DFT results

| Crystal | Symmetry | Case | Method | Result |
|---|---|---|---|---|
| B2 AlNi | - | Zn-on-Al substitution, 6.25% Zn | TPSS | density of states within about 0.4 eV of the Fermi energy 0.450 states/eV per atom |
| AuNbTi | No. 129 | (001) surface, 9.2 Å film | PET-MAD-S 1.6 (machine-learned potential) | γ_surf 1.4 J/m^2 |
| W5Ta6Ti | No. 71 | neutral Ti antisite on the Ta site (next to 1 Ti and 7 W), 24-atom cell, from the pure elements | PBEsol | formation enthalpy 0.3 eV |
| RuTi2Si2 | - | (100) film, about 9 Å thick (on the ordered crystal's own axes), with Ta for the outermost Ti | HSE06 | calculated bandgap energy 0.0 eV |
| Zn2NiSc3 | No. 123 | (110) surface, 9.1 Å film | HISS | electron work function 3.8 eV |
| BaHOI | Pnma | Cs substituting for Ba, 6.25% Cs | HSE06 | calculated width of the largest electronic gap close to E_F 5.020 eV; calculated occupied-unoccupied gap 0.000 eV |
| ordered GaTe0.25Se0.25S0.5 | No. 6 | - | evGW0@PBEsol | calculated bandgap energy 2.1 eV |
| PtIr5 | No. 65 | - | vdW-DF-cx | calculated bandgap energy 0.0 eV |
| IrBa6O2 | No. 12 | Ca-on-Ba substitution (next to 3 O), 1 in 18 | r2SCAN | density of states within about 0.4 eV of the Fermi energy 0.651 states/eV per atom |
| Ir2RuSi2 | No. 164 | Au-on-Ir substitution, 1 in 12 | PBEsol | substitution energy 0.7 eV |
| Ga2Al3P3Sb2 | Imm2 | - | revTPSS | calculated width of the largest electronic gap close to E_F 0.870 eV; calculated occupied-unoccupied gap 0.870 eV |
| Al4Fe5W | No. 123 | (101) surface, 5.6 Å film | r2SCAN | density of states within about 0.2 eV of the Fermi energy 0.568 states/eV per atom; spin polarisation of the electronic states near the Fermi level -6.23 %; max. atomic spin moment m_s 3.063 μ_B |